Simulation summary

| Crystal | System | Method | Remark | Areal density of O(film)–Ti(electrode) contacts [per nm²] | Length of the shortest contact between oxygen in the film and titanium in the electrode [Å] | Interatomic distance averaged over O(film)···Ti(electrode) contacts [Å] | Areal density of N(film)–Ti(electrode) contacts [per nm²] | Length of the shortest contact between nitrogen in the film and titanium in the electrode [Å] | Interatomic distance averaged over N(film)···Ti(electrode) contacts [Å] |
|---|---|---|---|---|---|---|---|---|---|
| shorted FeCAP made of (001)-oriented Pca21 ZrO$_{2}$ and (111)-oriented, titanium-terminated TiN electrodes | 8 cation planes thick, rock-salt TiN strained to fit the film, abrupt single-domain model, polarization counted from cubic fluorite, with 1/2 N added for each outermost cation at its top interface, polarized toward the top interface, at the interface that the polarization points toward | r2SCAN+rVV10 | not checked against measurements; the film reconstructed here | 22.5 | 2.06 | 2.15 | 11.3 | 2.08 | 2.15 |